Calculated properties

* TaIr (space group P4/mmm), point defect Nb<sub>Ta</sub>, doped with 6.25% niobium: DFT-LDA DOS within ~0.4 eV of E<sub>F</sub> 0.756 states/eV per atom
* Fe<sub>3</sub>PtPdNi<sub>11</sub> (space group Pmm2), point defect Ru<sub>Fe</sub> (site 1 of 3), 1-in-6 replacement: r2SCAN+rVV10 DOS within ~0.4 eV of E<sub>F</sub> 0.819 states/eV per atom, spin polarization around the Fermi energy -62.98 %, total spin moment per cell 35.76 Bohr magnetons, maximum site-projected spin moment 3.295 Bohr magnetons
* Sr2FeReO6 (space group I4/m), K substituting for Sr, 1 in 6: GGA-PBEsol DOS within ~0.4 eV of E<sub>F</sub> 0.288 states/eV per atom, spin polarization around the Fermi energy -61.50 %, total spin moment per cell 10 Bohr magnetons, maximum site-projected spin moment 3.549 Bohr magnetons
* BeZn2STe2 (space group P63mc), Cl substituting for S, 1 in 8: GGA-PBEsol (remark: doubtful: the moment doesn't fit the electron count, so bands are partly filled on this k-mesh) computed widest band gap in the vicinity of the Fermi level 0.379 eV, computed energy gap between occupied and unoccupied states 0.000 eV
* GaSc<sub>2</sub>Al<sub>2</sub>N<sub>5</sub> (space group C2/m): GGA-PBEsol CBM effective mass 0.41 m₀
* CoS2O6F2 (space group P-3), sheet, 1 layer: rVV10 maximum site-projected spin moment 2.612 Bohr magnetons
* BeCN2 (space group I-4m2), (100) surface, 5.9 Å film: HSE mean NN distance 1.318 angstrom, slab thickness between the outermost nuclei 4.914 angstrom, minimum distance between any two atoms 1.172 angstrom
* CaLaRh4In2 (space group P-6m2): r²SCAN unit-cell parameter a 4.550 angstrom, unit-cell edge length c 9.108 angstrom